Computed values

| formula | symmetry | theory | minimum direct gap minus fundamental gap from HSE06 with spin-orbit coupling [eV] | Eg(HSE06) − Eg(HSE06+SOC) [eV] |
|---|---|---|---|---|
| zinc-blende GaAs | - | HSE06 with spin-orbit coupling | 0.00 | 0.12 |
| Ba2Sr(AsO4)2 | R-3m | HSE06 with spin-orbit coupling | 0.21 | 0.01 |
| MgSb2(PO4)2(OH)2 | P1 | HSE06 with spin-orbit coupling | 0.01 | 0.05 |
| HgZn3Te4 | Pmn21 | HSE06 with spin-orbit coupling | 0.00 | 0.29 |
| In3AlAs4 | P-43m | HSE06 with spin-orbit coupling | 0.00 | 0.12 |
| Tl3NbTe4 | I-43m | HSE06 with spin-orbit coupling | 0.14 | 0.29 |
| In2SnSe4 | Pnma | HSE06 with spin-orbit coupling | 0.25 | 0.03 |
| Bi2TiO5 | Cmc2_1 | HSE06 with spin-orbit coupling | 0.06 | 0.32 |
| Ca2Ge | Fm-3m | HSE06 with spin-orbit coupling | 0.05 | 0.04 |
| CdS2O7 | P2_1/c | HSE06 with spin-orbit coupling | 0.02 | 0.00 |
| MgHg4Se5 | I-4m2 | HSE06 with spin-orbit coupling | 0.00 | 0.11 |
| BiAsTe3 | P21/m | HSE06 with spin-orbit coupling | 0.14 | 0.48 |